Simulation summary

Within at 0 K, r²SCAN, triclinic In2BeMgTe5 (P1) is found to have a largest clamped electro-optic coefficient of 7.42 pm/V, a constant-strain EO figure of merit n³r in the most favorable direction of 155.3 pm/V and a highest ratio of constant-strain n³r to relative permittivity along the field of 14.53 pm/V.

Within at 0 K, r²SCAN, monoclinic MoAlNaO5 (Cc) is found to have a largest clamped electro-optic coefficient of 8.18 pm/V, a largest n³r at constant strain of 57.5 pm/V and a clamped n³r/ε in the optimal direction (ε parallel to the applied field) of 4.48 pm/V.